r2SCAN gives Cu3 La2 Pt1 Y2 (Pmm2, no. 25) a mean interatomic distance between lanthanum and its 7 nearest neighbouring atoms of 3.054 Å.
r2SCAN gives Ca4 Ir4 La1 Y3 Zn4 (C2, no. 5) a mean interatomic distance between lanthanum and its 7 nearest neighbouring atoms of 3.082 Å and a mean interatomic distance between yttrium and its 7 nearest neighbouring atoms of 3.027 Å.
PBEsol predicts that Ag1 La1 Sr1 Zn1 (Pm, no. 6) has a mean interatomic distance between lanthanum and its 7 nearest neighbouring atoms of 3.219 Å.